A neutral Zr vacancy in trigonal AlCTaZr (space group P-3m1) (32 atoms/cell) was studied in PBE, where its density of states within about 0.4 eV of the Fermi energy equals 0.481 states/eV per atom.